Calculated properties

- Rb2PbSnCl6 (P21/c, monoclinic): r²SCAN+rVV10 m_h at 2° to the (001) plane normal 0.30 mₑ, hole band mass in a direction inclined at 2° to [100] 0.34 mₑ, hole effective mass along the b axis 0.35 mₑ
- Rb2AgH3 (Fmmm, orthorhombic): r²SCAN+SOC magnitude of the valence-band spin splitting 0.00 meV, valence-band spin-splitting coefficient α 0.00 eV Å, conduction-band spin splitting 0.00 meV, SOC-induced spin-splitting parameter α (conduction band) 0.00 eV Å